CuAu-type CuInSe2, at 300 K; r2SCAN+rVV10; heat-carrier mean free path (median): 170 nm; median group velocity of heat-carrying phonons: 2.1 km s⁻¹; median phonon lifetime (heat-carrying modes): 91 ps
InSiS3 (C2/m), at 300 K; r2SCAN+rVV10; heat-carrier mean free path (median): 8.3 nm; median group velocity of heat-carrying phonons: 2.4 km s⁻¹; median phonon lifetime (heat-carrying modes): 4.0 ps